{"formula": "NdSb3Se6", "sg": "P2_1/m, No. 11", "case": "Na_Nd", "xc": "the study of a defect in HSE06 (with r2SCAN+rVV10's lattice and size correction)", "remark": "4f levels left out", "E_A − E_VBM of the defect (HSE06) [eV]": 0.21, "HSE06-calculated depth ΔE of the deepest defect level from the closer of E_c and E_v [eV]": 0.21}
{"formula": "In2V2O7", "sg": "C2/m, No. 12", "xc": "HSE06", "average volume per atom [Å³ per atom]": 13.3}
{"formula": "BaCdSe2", "sg": "Pnma, No. 62", "xc": "r2SCAN+rVV10", "average volume per atom [Å³ per atom]": 29.6}
{"formula": "CuMo2O7", "sg": "P2/c", "xc": "r2SCAN", "maximum atomic magnetic moment μ_max [Bohr magnetons]": 0.70, "magnetization [T]": 0.00, "energetic preference for ferromagnetism over the lowest-lying alternative ordering [meV per magnetic atom]": -14}
{"formula": "Ca2Zn17", "sg": "R-3m, No. 166", "xc": "r2SCAN", "density ρ [g/cm^3]": 6.59, "energy relative to competing phases [meV/atom]": 14, "E_coh per atom [eV/atom]": 1.74, "total DOS at the Fermi energy [per eV per atom]": 0.31}
{"formula": "TaSi31", "sg": "Cm", "xc": "r2SCAN", "average volume per atom [Å³ per atom]": 20.4}
{"formula": "V2O2(OH)3", "sg": "Cm, No. 8", "xc": "HSE06", "theoretical E_g (direct) [eV]": 2.41}
{"formula": "Ca4Hg3Sb", "sg": "I4/mmm, No. 139", "case": "(1 0 1) face", "xc": "r2SCAN", "E_surf [J m⁻²]": 0.74}